Calculated properties

Compound & Space group & System & Method & Length of the most stretched W–C bond at 0% tensile strain [Å] & Length of the most stretched W–C bond at 1.2% tensile strain [Å] & Length of the most stretched W–C bond at 3% tensile strain [Å] & Length of the most stretched W–C bond at 6% tensile strain [Å] & Length of the most stretched W–C bond at 9% tensile strain [Å] & Length of the most stretched W–C bond at 12% tensile strain [Å] \\
\hline
WC & P$\bar{6}$m2, hexagonal & WC-type structure, in uniaxial strain normal to (11-20), lateral lattice held & DFT-r2SCAN & 2.199 & 2.209 & 2.225 & 2.253 & 2.282 & 2.313 \\